Simulation summary

At the a hydrogen-like model (on r²SCAN+rVV10's band mass) level, Sb on the Se site in beta-SnSe (remark: a hydrogen-like estimate) shows a defect's deepest level, from the nearer band edge of 0.00 eV and a Sb's acceptor level above the valence-band top of 0.00 eV.